1. IrSi (F-43m), at a pressure of 12 GPa: DFT-PBEsol electronic DOS in a window of about ±0.2 eV centered on the Fermi energy 0.341 states/eV per atom, average vF 8.999 10⁵ m/s
2. In2SbBr (P-6m2): r2SCAN+rVV10 electronic DOS in a window of about ±0.2 eV centered on the Fermi energy 0.274 states/eV per atom
3. FeYO3 (Pm-3m): PBE+U electronic DOS in a window of about ±0.2 eV centered on the Fermi energy 0.155 states/eV per atom, spin polarization near the Fermi level -6.70 %, maximum spin magnetic moment on a single atom 3.882 μ_B
4. RuCuBaAs2 (I-4m2), biaxial ε∥ = +0.5%, (001) plane: DFT-PBE electronic DOS in a window of about ±0.2 eV centered on the Fermi energy 0.733 states/eV per atom, energy relative to the unstrained structure 0.249 meV atom⁻¹, direction-averaged in-plane stress σip (positive for tension) 0.435 GPa
5. AlCu2Pt2 (I4/mmm): SCAN electronic DOS in a window of about ±0.2 eV centered on the Fermi energy 0.216 states/eV per atom
6. SnAg2Au3 (C2/m): TPSS electronic DOS in a window of about ±0.2 eV centered on the Fermi energy 0.223 states/eV per atom
7. TiZrSe4, nanosheet, strained +0.5% along both in-plane axes: DFT-PBEsol (remark: doubtful) electronic DOS in a window of about ±0.2 eV centered on the Fermi energy 0.162 states/eV per atom
8. NbVC2 (P-6m2), -4.5% biaxial strain in (0001), no Poisson relaxation: AM05 electronic DOS in a window of about ±0.2 eV centered on the Fermi energy 0.874 states/eV per atom, average vF 2.891 10⁵ m/s, maximum spin magnetic moment on a single atom 0.000 μ_B
9. ScMgGe2 (Amm2), biaxial ε∥ = +0.8%, (001) plane: DFT (LDA) electronic DOS in a window of about ±0.2 eV centered on the Fermi energy 0.457 states/eV per atom, average vF 4.158 10⁵ m/s
10. ZnLi2 (P6/mmm): DFT-PBEsol electronic DOS in a window of about ±0.2 eV centered on the Fermi energy 0.438 states/eV per atom
11. MoWN2 (P-3m1), sheared by +0.75% between the [1-100] and [0001] axes: DFT-PBEsol electronic DOS in a window of about ±0.2 eV centered on the Fermi energy 0.430 states/eV per atom, average vF 7.467 10⁵ m/s, energy relative to the unstrained structure 0.520 meV atom⁻¹, stress in shear 2.253 GPa
12. Pt5Ni3 (Cmm2), +2% biaxial strain in the (100) plane: DFT-PBE electronic DOS in a window of about ±0.2 eV centered on the Fermi energy 1.628 states/eV per atom, spin polarization near the Fermi level -52.50 %, maximum spin magnetic moment on a single atom 0.881 μ_B, energy relative to the unstrained structure 12.66 meV atom⁻¹, direction-averaged in-plane stress σip (positive for tension) 7.064 GPa
13. Pd2Cu3 (P4/mmm): WC (remark: doubtful) electronic DOS in a window of about ±0.2 eV centered on the Fermi energy 0.401 states/eV per atom
14. AgFe (R-3m), biaxial ε∥ = -0.8%, (10-10) plane: DFT (LDA) electronic DOS in a window of about ±0.2 eV centered on the Fermi energy 0.994 states/eV per atom, average vF 3.617 10⁵ m/s, spin polarization near the Fermi level -68.18 %, maximum spin magnetic moment on a single atom 2.726 μ_B
15. Ca3La3Sn2 (Pmmm), -4.5% biaxial strain in the (001) plane, other dimensions held: PBE+D3(BJ) electronic DOS in a window of about ±0.2 eV centered on the Fermi energy 0.974 states/eV per atom
16. tetragonal rutile VO2: SCAN (remark: doubtful) electronic DOS in a window of about ±0.2 eV centered on the Fermi energy 0.886 states/eV per atom
17. Fe2LuLaO6 (R32): DFT (r2SCAN) electronic DOS in a window of about ±0.2 eV centered on the Fermi energy 0.348 states/eV per atom, spin polarization near the Fermi level -30.92 %, maximum spin magnetic moment on a single atom 3.730 μ_B
18. ZrCaSb2 (R-3m): DFT-PBE electronic DOS in a window of about ±0.2 eV centered on the Fermi energy 0.249 states/eV per atom, average vF 5.818 10⁵ m/s
19. W3V (Cmmm), biaxial ε∥ = -0.5%, (001) plane: WC electronic DOS in a window of about ±0.2 eV centered on the Fermi energy 0.468 states/eV per atom
20. L10 FeNi, biaxial ε∥ = -3%, (001) plane: DFT (r2SCAN) electronic DOS in a window of about ±0.2 eV centered on the Fermi energy 0.539 states/eV per atom, average vF 5.585 10⁵ m/s, spin polarization near the Fermi level -51.07 %, maximum spin magnetic moment on a single atom 2.836 μ_B, energy relative to the unstrained structure 20.78 meV atom⁻¹, direction-averaged in-plane stress σip (positive for tension) -10.39 GPa [measured: unstrained Fe0.5Ni0.5 (alloy, Fm-3m): ordered moment = 2.6 μB (for Fe, neutron diffraction and magnetometry)]
21. NbBiSr2S6 (P4/mmm): DFT-PBE electronic DOS in a window of about ±0.2 eV centered on the Fermi energy 0.150 states/eV per atom
22. B33 PtHf: DFT (r2SCAN) electronic DOS in a window of about ±0.2 eV centered on the Fermi energy 0.428 states/eV per atom, average vF 4.473 10⁵ m/s, Tm 2238 K
23. AgCu4NiSn2 (Pm), -0.8% biaxial strain in the (010) plane: DFT (r2SCAN) electronic DOS in a window of about ±0.2 eV centered on the Fermi energy 0.327 states/eV per atom, energy relative to the unstrained structure 1.021 meV atom⁻¹, direction-averaged in-plane stress σip (positive for tension) -1.292 GPa
24. NbTaS2Te2 (P-6m2), biaxial ε∥ = -3%, (0001) plane: DFT (LDA) electronic DOS in a window of about ±0.2 eV centered on the Fermi energy 1.000 states/eV per atom